When CH3CHI adsorbed on Mo(110) already carrying 5.3 I adatoms per square nanometre (1.12 nm² cell) is calculated with optB88-vdW//rev-vdW-DF2 (remark: the same calculation in rev-vdW-DF2 missed its lab check on clean surfaces; the layer rearranges into a higher form than its reference, and a lower one may exist), the reaction energy to form it from the gases CH4, HI and H2 is 1.55 eV. We ran rev-vdW-DF2 on CC(O)O adsorbed on Ru(10-15) already carrying 14.8 O adatoms per square nanometre (1.35 nm² cell) (remark: this method missed its lab check on clean surfaces; the layer rearranges into a higher form than its reference, and a lower one may exist; the search may have missed a lower arrangement of the layer) and found that its reaction energy to form it from the gases CH4, H2O and H2 is 5.49 eV and its adsorption energy difference from the bare surface (positive if weaker) is 3.74 eV. We ran RPBE//rev-vdW-DF2 on Mo(N(CH3)2)2 adsorbed on Mo/Si-terminated tetragonal MoSi2(110) (remark: the same calculation in rev-vdW-DF2 missed its lab check) and found that its E_f (vs. Mo(s), CH4(g), NH3(g), H2(g)) is 4.82 eV. When SiHCl2 adsorbed on Co/Si-terminated CoSi(100) precovered with 1.9 (Cp) per nm² (1.56 nm² cell) is calculated with optB88-vdW//rev-vdW-DF2 (remark: the same calculation in rev-vdW-DF2 missed its lab check on clean surfaces), the reaction energy to form it from the gases HCl, SiH4 and H2 is -3.15 eV. We ran rev-vdW-DF2 on adsorbed CH2CHCH on the Al/Cu-terminated (001) facet of the η2 phase of CuAl (lattice parameters a > c > b) (remark: this method missed its lab check) and found that its formation energy with CH4(g) and H2(g) as reference states is 2.65 eV. We ran HSE06 on a Ga vacancy near the interface of pseudomorphic Al0.5Ga0.5N on GaN(0001) (6.2 Å into the GaN from interface 1, the Ga face, (0001), of GaN against Al0.5Ga0.5N, at a site bonded to 4 N, Fermi level at the VBM of GaN, against α-Ga) (remark: one site in one model; a hybrid's energy for a metal is a doubtful reference; not checked against measurements) and found that its formation energy for a defect charge of 0 is 7.84 eV, its formation energy for a defect charge of -1 is 9.22 eV, its formation energy for a defect charge of -2 is 11.04 eV and its formation energy for a defect charge of -3 is 13.27 eV. We ran r2SCAN on Zn on Hf's site near the interface of amorphous HfO2 on amorphous InGaZnO4 (5.5 Å into the amorphous HfO2 from interface 2, at a site bonded to 7 O, Fermi level at the VBM of amorphous InGaZnO4, against hcp Zn and hcp Hf) (remark: one site in one model; not checked against measurements) and found that its formation energy for a defect charge of 0 is 9.37 eV, its formation energy for a defect charge of -1 is 10.42 eV and its formation energy for a defect charge of -2 is 11.11 eV. We ran HSE06 on a Si vacancy near the Si2N2O/Si(001) interface (7.8 Å into the Si from interface 1, at a site bonded to 4 Si, Fermi level at the VBM of Si, against Si) (remark: one site in one model; a nearby site is lower; a lower state of another sort isn't counted; not checked against measurements) and found that its formation energy for a defect charge of +2 is 3.97 eV, its formation energy for a defect charge of +1 is 3.87 eV, its formation energy for a defect charge of 0 is 3.92 eV, its formation energy for a defect charge of -1 is 4.68 eV and its formation energy for a defect charge of -2 is 5.67 eV. We ran HISS on interstitial O near the SiO2/Si(110) interface (4.8 Å into the amorphous SiO2 from interface 1, bonded to 2 Si at charge 0, bonded to 2 Si at charge -2, Fermi level at the VBM of Si, against O2 molecules) (remark: one site in one model; the defect moves or rebonds away from this site; its depth differs with its charge; not checked against measurements) and found that its formation energy for a defect charge of -1 is 2.49 eV. We ran HISS on V_C near the interface of 4H-SiC with SiO2 on both polar c-plane faces (3.1 Å into the 4H-SiC from interface 2, the C face, (000-1), of 4H-SiC against SiO2, at a site bonded to 4 Si, Fermi level at the VBM of 4H-SiC, against graphite) (remark: one site in one model; involves a charge that breaks a bond of the interface's own; not checked against measurements) and found that its formation energy for a defect charge of -1 is 7.84 eV and its formation energy for a defect charge of -2 is 11.09 eV. We ran HSE06 on a Ga vacancy near the Al2O3/As-terminated In0.5Ga0.5As(001) interface (2.4 Å into the In0.5Ga0.5As from interface 1, the upper As-terminated (001) face of In0.5Ga0.5As against Al2O3, at a site bonded to 4 As, Fermi level at the VBM of In0.5Ga0.5As, against α-Ga) (remark: one site in one model; includes a wider rearrangement of the stack; not converged with the cell's size; a lower state of another sort isn't counted; a hybrid's energy for a metal is a doubtful reference; not checked against measurements) and found that its formation energy for a defect charge of 0 is 2.54 eV. We ran RPBE//rev-vdW-DF2 on SiH2* on Si-terminated IrSi(011) (b < a < c) at a preadsorbed Si coverage of 15.3 nm⁻² (1.57 nm² cell) (remark: the same calculation in rev-vdW-DF2 missed its lab check on clean surfaces; the surface itself rearranges; the layer is metastable) and found that its formation energy with SiH4(g) and H2(g) as reference states is -0.37 eV. We ran optB88-vdW//rev-vdW-DF2 on SiClI adsorbed on Sc/Si-terminated ScSi(010) (axes c < a < b) (remark: the same calculation in rev-vdW-DF2 missed its lab check) and found that its ΔE_form (ref. HCl(g), SiH4(g), HI(g), H2(g)) is -3.33 eV. We ran optB86b-vdW on r2SCAN geometries on a neutral Pd vacancy in Pd2Si [P-62m] (rich limits set by the pure elements or spontaneous vacancies, ignoring other compounds) (remark: not checked against measurements) and found that its energy of formation at Pd-rich chemical potentials is 1.64 eV and its energy of formation at Si-rich chemical potentials is 0.62 eV. When surface-bound Al(CH3CH(CH2)CH3)Cl on the aluminum/ruthenium-terminated (110) facet of RuAl is calculated with optB88-vdW//rev-vdW-DF2 (remark: the same calculation in rev-vdW-DF2 missed its lab check), the E_f (vs. Al(s), CH4(g), HCl(g), H2(g)) is -0.83 eV. When HCO adsorbed on Ir(111) precovered with 2.5 Me-amd per nm² (1.61 nm² cell, Me-amd: N,N'-dimethylacetamidinate) is calculated with RPBE//rev-vdW-DF2 (remark: the same calculation in rev-vdW-DF2 missed its lab check on clean surfaces), the reaction energy to form it from the gases CH4, H2O and H2 is 1.83 eV. When interstitial O in amorphous Ga-Zn oxide (Ga:Zn = 2:1) (at a site where it rests at charge 0 as a peroxide ion, with O bonded to Ga at 1.96 Å, Zn at 2.02 Å, and O bonded to Zn at 1.98 Å, Ga at 1.98 Å, Fermi level at the conduction band minimum, against ½O2) is calculated with HSE06 (relaxed in HSE06) (remark: a learned potential made the glass; not checked against measurements, and a related check on crystals missed; one site in one model; includes a lasting rearrangement of the glass), the energy of formation for charge state -1 is -0.13 eV and the energy of formation for charge state -2 is -2.22 eV. When interstitial O near the interface of Si4O5N2 on Si(001) (1.4 Å into the Si from interface 1, bonded to 2 Si at charge 0, Fermi level at the VBM of Si, against O2 molecules) is calculated with HISS (remark: one site in one model; the defect moves or rebonds away from this site; not checked against measurements), the formation energy for a defect charge of 0 is -4.39 eV. When atomic H adsorbed on Al-terminated γ-TiAl(110) precovered with 6.6 H per nm² (1.37 nm² cell) is calculated with rev-vdW-DF2 (remark: this method missed its lab check on clean surfaces; the layer has a lower arrangement that the search missed), the ΔEf (vs. H2(g)) is -0.32 eV and the adsorption energy difference from the bare surface (positive if weaker) is 0.25 eV. We ran HSE06+D3(BJ) on sulfur on the oxygen site near the a-Al2O3/1L-MoS2 interface (3.6 Å into the amorphous Al2O3 from interface 1, at a site bonded to 3 Al, Fermi level at the VBM of monolayer MoS2, against orthorhombic S8 and O2 molecules) (remark: one site in one model; includes a wider rearrangement of the stack; not converged with the cell's size; not checked against measurements) and found that its formation energy for a defect charge of +2 is 2.24 eV. When atomic Si adsorbed on Si-terminated MnP-type RhSi(011) (axes b < a < c) precovered with 13.9 F per nm² (1.58 nm² cell) is calculated with rev-vdW-DF2 (remark: this method missed its lab check on clean surfaces; the surface itself rearranges; the layer rearranges into a lower form than its reference; the layer has a lower arrangement that the search missed; the search may have missed a lower arrangement of the layer; may include a further rebuilding of the surface; the layer is metastable), the formation energy with SiH4(g) and H2(g) as reference states is -0.41 eV and the adsorption energy difference from the bare surface (positive if weaker) is 0.16 eV. We ran rev-vdW-DF2 on CHCO adsorbed on Rh(100) (remark: this method missed its lab check) and found that its reaction energy to form it from the gases CH4, H2O and H2 is 2.15 eV. When the Ge interstitial near the interface between HfO2/SiO2 and Si0.75Ge0.25(001) strained to Si (1.4 Å into the amorphous SiO2 from interface 4, the lower (001) face of Si0.75Ge0.25 against SiO2, bonded to 3 O at charge +2, bonded to 1 H + 1 O + 2 Si at charge 0, Fermi level at the VBM of Si0.75Ge0.25, against Ge) is calculated with HISS (remark: one site in one model; not checked against measurements), the formation energy for a defect charge of +2 is 2.37 eV. When Nb substituting for Hf near the a-HfO2/a-InGaZn4O7 interface (0.8 Å into the amorphous HfO2 from interface 1, at a site bonded to 5 O, Fermi level at the VBM of amorphous InGaZn4O7, against bcc Nb and hcp Hf) is calculated with HISS (remark: one site in one model; includes a wider rearrangement of the stack; a hybrid's energy for a metal is a doubtful reference; not checked against measurements), the formation energy for a defect charge of +1 is -1.84 eV. We ran rev-vdW-DF2 on Al(CH3CH(CH2)CH3)Cl adsorbed on Al/Cu-terminated θ-CuAl2(101) (remark: this method missed its lab check) and found that its E_f (vs. Al(s), CH4(g), HCl(g), H2(g)) is 0.42 eV. We ran HSE06 on nitrogen on the oxygen site near the interface of SiO2 on polar-face Al0.25Ga0.75N (1.1 Å into the amorphous SiO2 from interface 1, the metal face, (0001), of Al0.25Ga0.75N against SiO2, at a site bonded to 1 Al + 1 Si, Fermi level at the VBM of Al0.25Ga0.75N, against N2 molecules and O2 molecules) (remark: one site in one model; not checked against measurements) and found that its formation energy for a defect charge of +3 is 3.34 eV, its formation energy for a defect charge of +2 is 3.15 eV, its formation energy for a defect charge of +1 is 3.78 eV, its formation energy for a defect charge of 0 is 5.45 eV and its formation energy for a defect charge of -1 is 8.09 eV.